Formula & Method & Remark & Log10 of the desorption rate constant in s⁻¹ (200 °C) & Log10 of the desorption rate constant in s⁻¹ (300 °C) & Log10 of the desorption rate constant in s⁻¹ (400 °C) \\
\hline
AlH3(N(CH3)3) adsorbed on Al-terminated Ni2Al3(10-11) & detailed balance with unit sticking on rev-vdW-DF2 & this method missed its lab check on binding energies & -3.2 & 0.5 & 3.0 \\